First-principles data

Q: What does RPBE on rescaled r2SCAN geometries give for Al₃Pt₂ (space group P3̄m1) (remark: not checked against measurements)?
A: The ballistic conductance per cross-sectional area of the bulk crystal for [112̄0] transport at 300 K is 0.474 ×10¹⁵ S/m².

Q: What does RPBE on rescaled r2SCAN geometries give for Al₂Au (space group Fm3̄m) (remark: not checked against measurements)?
A: The ballistic conductance per cross-sectional area of the bulk crystal for [001] transport at 300 K is 0.727 ×10¹⁵ S/m².